Computed values

At the MEAM (force field) level, MnFe3Co (space group No. 65) shows a polycrystalline shear modulus in the Voigt-Reuss-Hill approximation of 76.86 GPa, a Hill-averaged Young's modulus of 202.1 GPa, a ν_VRH of 0.315, a polycrystalline longitudinal sound velocity of 5.987 km s⁻¹, a transverse elastic wave velocity in the polycrystal of 3.112 km s⁻¹ and a Debye temperature (elastic) of 455.8 K.
According to MACE-MPA-0 (machine-learned potential), CaZn7O8 (space group No. 156) has a polycrystalline shear modulus in the Voigt-Reuss-Hill approximation of 32.08 GPa, a Hill-averaged Young's modulus of 88.10 GPa, a C11 of 161.5 GPa, a C12 of 99.67 GPa, a C13 of 88.42 GPa and a C33 of 164.2 GPa.
At the PBEsol level, Sr3CaN2H2 (space group No. 166) shows a polycrystalline shear modulus in the Voigt-Reuss-Hill approximation of 36.28 GPa, a Hill-averaged Young's modulus of 87.57 GPa, a ΔE_mix vs. Fd-3m Sr2NH and Fd-3m Ca2NH of 13.71 meV per atom, a ν_VRH of 0.207, a polycrystalline longitudinal sound velocity of 5.090 km s⁻¹ and a transverse elastic wave velocity in the polycrystal of 3.095 km s⁻¹.
According to PET-OMat-S (machine-learned potential), LaUW2B8 (space group Amm2) has a polycrystalline shear modulus in the Voigt-Reuss-Hill approximation of 175.1 GPa, a Hill-averaged Young's modulus of 415.0 GPa, a highest Γ-point phonon frequency of the simulation cell of 899.8 1/cm, a ΔE_mix vs. Cmmm UWB4 and Cmmm LaWB4 of 25.61 meV per atom, a ν_VRH of 0.185 and a polycrystalline longitudinal sound velocity of 6.585 km s⁻¹.
According to SevenNet-l3i5 (machine-learned potential), SiSnBi (space group Cm) has a polycrystalline shear modulus in the Voigt-Reuss-Hill approximation of 9.37 GPa, a Hill-averaged Young's modulus of 25.94 GPa, a ν_VRH of 0.383, a polycrystalline longitudinal sound velocity of 2.547 km s⁻¹, a transverse elastic wave velocity in the polycrystal of 1.108 km s⁻¹ and a Debye temperature (elastic) of 126.1 K.
According to PBEsol, V2OH2F2 (space group No. 15) has a polycrystalline shear modulus in the Voigt-Reuss-Hill approximation of 36.93 GPa, a Hill-averaged Young's modulus of 95.42 GPa, a highest Γ-point phonon frequency of the simulation cell of 1743 1/cm, a largest on-site spin moment of 1.484 μB, a ν_VRH of 0.292 and a polycrystalline longitudinal sound velocity of 5.988 km s⁻¹.
At the PET-OMAD-S (machine-learned potential) level, Mg2CdHgTeSe3 (space group No. 1) shows a polycrystalline shear modulus in the Voigt-Reuss-Hill approximation of 12.29 GPa, a Hill-averaged Young's modulus of 33.76 GPa, a highest Γ-point phonon frequency of the simulation cell of 278.9 1/cm, a ΔE_mix vs. I-4 Mg2CdHgTe4 and I-4 Mg2CdHgSe4 of 6.482 meV per atom, a ν_VRH of 0.373 and a polycrystalline longitudinal sound velocity of 3.410 km s⁻¹.
At the MACE-MPA-0 (machine-learned potential) level, In2Ga2AsSb3 (space group No. 156) shows a polycrystalline shear modulus in the Voigt-Reuss-Hill approximation of 21.47 GPa, a Hill-averaged Young's modulus of 55.70 GPa, a C11 of 74.79 GPa, a C12 of 35.15 GPa, a C13 of 25.21 GPa and a C33 of 90.79 GPa.
According to PBEsol, Sn2Bi3InSe8 (space group No. 12) has a polycrystalline shear modulus in the Voigt-Reuss-Hill approximation of 19.18 GPa, a Hill-averaged Young's modulus of 48.95 GPa and a ν_VRH of 0.276.
According to PET-OMat-S (machine-learned potential), CuAlSeTe (space group No. 9) has a polycrystalline shear modulus in the Voigt-Reuss-Hill approximation of 24.53 GPa, a Hill-averaged Young's modulus of 64.26 GPa, a ν_VRH of 0.310, a polycrystalline longitudinal sound velocity of 4.244 km s⁻¹, a transverse elastic wave velocity in the polycrystal of 2.227 km s⁻¹ and a Debye temperature (elastic) of 253.8 K.
At the PET-OMat-S (machine-learned potential) level, Ru2PdNi3GeSi2 (space group No. 38) shows a polycrystalline shear modulus in the Voigt-Reuss-Hill approximation of 75.76 GPa, a Hill-averaged Young's modulus of 202.4 GPa, a highest Γ-point phonon frequency of the simulation cell of 395.4 1/cm, a ΔE_mix vs. P-62m Pd3Ni3GeSi2 and P-62m Ru3Ni3GeSi2 of 14.19 meV per atom, a ν_VRH of 0.336 and a polycrystalline longitudinal sound velocity of 5.861 km s⁻¹.
At the PET-MAD-S 1.6 (machine-learned potential) level, Ag2IrCu21 (space group P2/m) shows a polycrystalline shear modulus in the Voigt-Reuss-Hill approximation of 52.72 GPa, a Hill-averaged Young's modulus of 140.3 GPa, a highest Γ-point phonon frequency of the simulation cell of 252.0 1/cm, a ΔE_mix vs. Pmmm AgCu7 and Pmmm IrCu7 of 2.806 meV per atom, a ν_VRH of 0.330 and a polycrystalline longitudinal sound velocity of 4.572 km s⁻¹.
At the PET-OMat-S (machine-learned potential) level, Ga4PBi2Sb (space group P-42m) shows a polycrystalline shear modulus in the Voigt-Reuss-Hill approximation of 24.95 GPa, a Hill-averaged Young's modulus of 62.91 GPa, a highest Γ-point phonon frequency of the simulation cell of 277.3 1/cm, a ΔE_mix vs. P-43m Ga4PBi3 and P-43m Ga4PSb3 of 4.618 meV per atom, a ν_VRH of 0.261 and a polycrystalline longitudinal sound velocity of 3.576 km s⁻¹.
According to MACE-MPA-0 (machine-learned potential), Ir5Rh4 (space group No. 71) has a polycrystalline shear modulus in the Voigt-Reuss-Hill approximation of 192.6 GPa, a Hill-averaged Young's modulus of 492.9 GPa, a ν_VRH of 0.280, a polycrystalline longitudinal sound velocity of 5.952 km s⁻¹, a transverse elastic wave velocity in the polycrystal of 3.292 km s⁻¹ and a Debye temperature (elastic) of 450.4 K.
According to PET-OMat-S (machine-learned potential), NbSi2C3 (space group No. 44) has a polycrystalline shear modulus in the Voigt-Reuss-Hill approximation of 77.47 GPa, a Hill-averaged Young's modulus of 204.6 GPa, a ν_VRH of 0.321, a polycrystalline longitudinal sound velocity of 8.195 km s⁻¹, a transverse elastic wave velocity in the polycrystal of 4.211 km s⁻¹ and a Debye temperature (elastic) of 618.0 K.
At the PET-OMat-S (machine-learned potential) level, ScIrCoGa (space group No. 216) shows a polycrystalline shear modulus in the Voigt-Reuss-Hill approximation of 70.80 GPa, a Hill-averaged Young's modulus of 186.5 GPa, a C11 of 243.0 GPa, a C12 of 132.9 GPa, a C44 of 83.79 GPa and a ν_VRH of 0.317.